Simulation summary

## hexagonal GaN, complex formed by a Ga vacancy defect and a S-for-N substitution, charge -1, spin 1/2, about C1 symmetry, nucleus: Ga with 4 N at 1.94 to 1.95 Å, 4.73 Å from the atom with the most spin
PBEsol on HSE06 geometries results
remark: the isotropic part lacks core polarization
⁶⁹Ga isotropic hyperfine coupling: 5.58 MHz
anisotropic part (A∥ − a_iso)/2 of the ⁶⁹Ga hyperfine interaction: 1.84 MHz

## β-Ga2O3, complex formed by a Cl-for-O substitution and a C-for-O substitution, charge 0, spin 1/2, on the O site with 3 Ga at a mean 1.91 Å and the O site with 4 Ga at a mean 2.01 Å, about Cs symmetry, nucleus: Ga with 3 O at 1.84 to 1.88 Å and 1 C at 1.91 Å, 1.91 Å from the atom with the most spin
DD-PBE0 on HSE06 geometries results
remark: this charge is never the stable one; the isotropic part lacks core polarization
⁶⁹Ga isotropic hyperfine coupling: -129 MHz
anisotropic part (A∥ − a_iso)/2 of the ⁶⁹Ga hyperfine interaction: 6.58 MHz

## ZB GaAs, complex formed by a N-for-As substitution and a Ga antisite on the As site, charge -1, spin 1/2, about C1 symmetry, nucleus: Ga with 4 Ga at 2.38 to 2.50 Å, part of the defect and with the most spin
DFT-HSE06 results
remark: the isotropic part lacks core polarization
⁶⁹Ga isotropic hyperfine coupling: -63.0 MHz
anisotropic part (A∥ − a_iso)/2 of the ⁶⁹Ga hyperfine interaction: 79.0 MHz